DFT results

crystal & symmetry & system & method & remark & largest shift of a host atom [Å] \\
\hline
Y₂ScInN₄ & R3m & neutral Inᵢ, 32-atom supercell & PBEsol & - & 1.438 \\
Sb₂AsNF & C2/m & neutral Fᵢ, 30-atom supercell & PBE & - & 0.930 \\
PtCuAl₄ & R3̄m & neutral Cᵢ, 24-atom supercell & r2SCAN & - & 0.700 \\
FeNiB₂ & I4̄m2 & neutral V(B) (site 2 of 2), 32-atom supercell & PBEsol & - & 0.087 \\
marcasite-type RuAs₂ & Pnnm & neutral Asᵢ, 24-atom supercell & PBEsol & - & 1.367 \\
FePtSi₄ & R3̄m & neutral Siᵢ, 24-atom supercell & PBEsol & - & 0.336 \\
Hg₂SiO₄ & Fddd & neutral V(O), 28-atom supercell & PBE+D3(BJ) & - & 0.714 \\
AgCuGa₂Se₄ & I4̄ & neutral Oᵢ, 32-atom supercell & PBEsol & - & 0.553 \\
ZrNbC₂ & R3̄m & neutral Cᵢ, 28-atom supercell & r2SCAN & doubtful: the result may have an error that comes from the set-up or the analysis & 1.447 \\
MoSi2-type FeAl₂ & I4/mmm & neutral Cᵢ, 27-atom supercell & PBEsol & - & 0.385 \\
Ba₂Sr₂MoRuO₈ & Amm2 & neutral V(O) (site 2 of 5), 28-atom supercell & PBE & - & 0.424 \\
Ga₅AlP₃As₃ & Pm & neutral Fᵢ, 24-atom supercell & r2SCAN & - & 0.320 \\